Simulation summary

* Au9In4 in P-43m: DFT (r2SCAN) formation energy -0.15 eV/atom
* orthorhombic AgGeS2 in Pmn21, #31: DFT (r2SCAN) states at the Fermi level 0.21 per eV per atom
* tetragonal tritin tetroxide in P42/mbc, #135: DFT (r2SCAN) bulk modulus 65 GPa
* triclinic VSn2BaF8 in P-1, #2: r2SCAN+U shifted to the HSE06 gap refractive index at long wavelengths 1.77, electronic permittivity 3.14, refractive index at 589 nm 1.87, birefringence at long wavelengths 0.294, birefringence at 589 nm 0.409, onset of direct absorption at 1 per μm 2.28 eV
* monoclinic K3InAs2O8 in C2/m, #12: r2SCAN shifted to the HSE06 gap refractive index at 589 nm (along b) 1.70, refractive index at 589 nm (nearly perpendicular to the ab plane) 1.70, refractive index at 589 nm (at 3° from a) 1.71
* orthorhombic GaPd2Tb in Pnma, #62: DFT (r2SCAN) electrons per atom (filled shells, Ga 4p) 2.3, band centre from the Fermi level (filled shells, Ga 4p) -2.91 eV
* monoclinic VBaF5 in C2/c, #15: r2SCAN+U electrons per atom (filled shells, Ba 5p) 5.9, band centre from the valence band top (filled shells, Ba 5p) -11.56 eV, electrons per atom (filled shells, V 3d) 2.9, band centre from the valence band top (filled shells, V 3d) -2.32 eV, electrons per atom (filled shells, F 2p) 5.7, band centre from the valence band top (filled shells, F 2p) -4.57 eV
* tetragonal In3LiAs2Se2 in P-4m2, #115: hybrid DFT (HSE06) calculated least direct gap 1.15 eV, calculated band gap with spin-orbit coupling 1.05 eV
* rhombohedral Sr3Fe2Se6O18 in R-3c, #167: r2SCAN+U nearest neighbours (Se–O) 1.67 Å, nearest neighbours (Fe–O) 2.02 Å, nearest neighbours (Sr–O) 2.58 Å
* hexagonal FeY in P63/mmc, #194: r2SCAN+rVV10 plasma frequency 2.04 eV, rms Fermi velocity 2.12 ×10⁵ m/s, resistivity times mean free path 28.6 ×10⁻¹⁶ Ω m², lowest plasma frequency 1.12 eV, highest plasma frequency 2.37 eV, resistivity times mean free path along best axis 21.3 ×10⁻¹⁶ Ω m²
* orthorhombic TaCr2MnO8 in Cmmm, #65: hybrid DFT (HSE06) calculated band gap 1.02 eV
* tetragonal AuPt4Mg5 in P4/mmm, #123: DFT (r2SCAN) states at Fermi level with spin-orbit coupling 0.22 per eV per atom
* tetragonal ScGeSe in P4/nmm, #129: DFT (r2SCAN) (remark: metallic, and in good metals electrons carry most of the heat) electronic thermal conductivity by Wiedemann Franz at 300 K 30 W/(m K), bulk over shear modulus 1.70, longitudinal sound speed 5.20 km/s, transverse sound speed 2.98 km/s, mean sound speed 3.31 km/s, Debye temperature 366 K, minimum lattice thermal conductivity 0.85 W/(m K)
* pyrite-type osmium disulfide in Pa-3, #205: DFT (r2SCAN) gap slope with pressure 4.2 meV/GPa, calculated gap slope with log volume -0.87 eV, calculated least direct gap slope with log volume -1.12 eV, hydrostatic bulk modulus 208 GPa
* orthorhombic Ga4PtSc in Cmcm, #63: DFT (r2SCAN) shear modulus 38.6 GPa, Young's modulus 103 GPa, Poisson ratio 0.34, density 8.35 g/cm³, hydrostatic bulk modulus 105 GPa, universal anisotropy index 1.1
* tetragonal PtRh5 in P4/mmm, #123: DFT (r2SCAN) interband ε2 (3 eV) 15, interband ε2 (5 eV) 3.9